{"compound": "kesterite Cu2ZnSiTe4", "system": "temperature: 600, doping: 20", "method": "DFT-r2SCAN", "two-signed thermoelectric power at T = 600 K [μV/K]": -3}